Simulation summary

## monoclinic SnV3O9 (tin vanadium oxide) (Cc)
r²SCAN+U results
electron mass (along b): 1.2 m_e
electron mass (at 11° from the normal to the ab plane): 1.3 m_e
electron mass (at 11° from a): 3.5 m_e

## hexagonal Ba3BiN (barium bismuth nitride) (P63/mmc)
r²SCAN+rVV10 results
electron mass (in the ab plane): 0.34 m_e
electron mass (along c): 1.4 m_e

## Sr2SBr2 (P-3m1)
r²SCAN+rVV10 results
electron mass (in the ab plane): 0.53 m_e
electron mass (along c): 0.94 m_e

## trigonal Ba3In2WO9 (barium indium tungsten oxide) (P-3m1)
r2SCAN results
electron mass (in the ab plane): 1.6 m_e

## Ca2MoO4 (Pbca)
r²SCAN+U results
electron mass (along b): 5.6 m_e
electron mass (along a): 6.0 m_e
electron mass (along c): 29 m_e

## trigonal ordered LiBr0.5Cl0.5 (P3m1)
r2SCAN results
electron mass (in the ab plane): 0.49 m_e
electron mass (along c): 0.46 m_e

## NH4PO2F2 (Pnma)
r²SCAN+rVV10 results
electron mass (along a): 0.53 m_e
electron mass (along c): 0.56 m_e
electron mass (along b): 0.57 m_e

## rhombohedral FrPbF3 (francium lead fluoride) (R3c)
r2SCAN results
electron mass (in the ab plane): 0.92 m_e
electron mass (along c): 0.65 m_e

## trigonal TlAgTeCl6 (P312)
r²SCAN+rVV10 results
electron mass (in the ab plane): 1.4 m_e
electron mass (along c): 0.89 m_e

## RaPuO4(OH)·H2O (P-1)
r2SCAN results
electron mass (at 18° from b): 13 m_e
electron mass (at 20° from the normal to the ab plane): 38 m_e

## NaSr2ReO6 (P21/c)
r2SCAN results
electron mass (along b): 1.3 m_e
electron mass (at 17° from the normal to the bc plane): 1.5 m_e
electron mass (at 17° from c): 2.3 m_e

## rhombohedral RaF4 (radium fluoride) (R-3m)
r2SCAN results
electron mass (along c): 1.0 m_e

## monoclinic Cu(O2)F3 (P2/m)
r²SCAN+rVV10 results
electron mass (at 4° from the normal to the bc plane): 1.5 m_e
electron mass (along b): 5.3 m_e
electron mass (at 4° from c): 6.2 m_e

## tetragonal Rb2CdSnTe4 (rubidium cadmium tin telluride) (I-42m)
r²SCAN+rVV10 results
electron mass (in the ab plane): 0.35 m_e
electron mass (along c): 0.37 m_e

## tetragonal Sr8Cr3RuO16 (strontium chromium ruthenium oxide) (I422)
r²SCAN+U results
electron mass (in the ab plane): 22 m_e

## rhombohedral RbTl(BH4)2 (R-3m)
r2SCAN results
electron mass (in the ab plane): 1.2 m_e
electron mass (along c): 1.0 m_e

## monoclinic Hg3O(AsO4) (P21/c)
r2SCAN results
electron mass (along b): 0.62 m_e
electron mass (at 14° from [101]): 1.0 m_e
electron mass (at 12° from [10−1]): 1.2 m_e

## Sr5Al2Sb6 (Pnma)
r²SCAN+rVV10 results
electron mass (along b): 0.96 m_e
electron mass (along c): 1.2 m_e
electron mass (along a): 3.3 m_e

## Nd7S6Cl9 (P2/c)
r²SCAN+rVV10 results
electron mass (along b): 1.7 m_e
electron mass (along c): 2.4 m_e
electron mass (normal to the bc plane): 16 m_e

## tetragonal KN3
r2SCAN results
electron mass (in the ab plane): 1.0 m_e
electron mass (along c): 2.2 m_e

## monoclinic CaAlSiN3 (P21)
r2SCAN results
electron mass (at 8° from a): 0.77 m_e
electron mass (along b): 0.93 m_e
electron mass (at 8° from the normal to the ab plane): 2.9 m_e

## orthorhombic CsK2CuO2 (cesium potassium copper oxide) (Pnnm)
r2SCAN results
electron mass (along b): 0.58 m_e
electron mass (along a): 1.1 m_e
electron mass (along c): 1.3 m_e

## ZnCN3H6I3 (P1)
r²SCAN+rVV10 results
electron mass (at 3° from a): 0.23 m_e
electron mass (at 7° from b): 0.52 m_e
electron mass (at 7° from the normal to the ab plane): 0.55 m_e

## monoclinic C10S2Cl6 (Pc)
r²SCAN+rVV10 results
electron mass (along b): 2.6 m_e
electron mass (at 13° from c): 5.5 m_e
electron mass (at 13° from the normal to the bc plane): 20 m_e

## monoclinic Ba3Mn2TaO9 (barium manganese tantalum oxide) (C2/m)
r²SCAN+U results
electron mass (along b): 0.83 m_e
electron mass (at 23° from the normal to the ab plane): 1.4 m_e
electron mass (at 11° from [10−1]): 2.1 m_e

## defect chalcopyrite HgGa2S4
r2SCAN results
electron mass (in the ab plane): 0.20 m_e
electron mass (along c): 0.29 m_e

## triclinic C13H10CrO5 (P-1)
r²SCAN+rVV10 results
electron mass (at 4° from a): 15 m_e
electron mass (at 18° from c): 17 m_e

## triclinic Sm2Co(SO4)2(TeO3)2 (P-1)
r²SCAN+U results
electron mass (at 2° from a): 9.6 m_e

## monoclinic Rb2CeAcTe4 (rubidium cerium actinium telluride) (P2/m)
r²SCAN+rVV10 results
electron mass (along b): 12 m_e

## Li2UV2S6 (C2/m)
r2SCAN results
electron mass (along b): 1.6 m_e
electron mass (along a): 13 m_e

## rhombohedral Na3Rh3PuS8 (sodium rhodium plutonium sulfide) (R-3m)
r2SCAN results
electron mass (in the ab plane): 0.83 m_e
electron mass (along c): 2.5 m_e

## monoclinic Na3NiPd3O8 (sodium nickel palladium oxide) (C2/m)
r²SCAN+U results
electron mass (at 5° from [10−1]): 1.1 m_e
electron mass (along b): 1.5 m_e
electron mass (at 26° from the normal to the ab plane): 1.6 m_e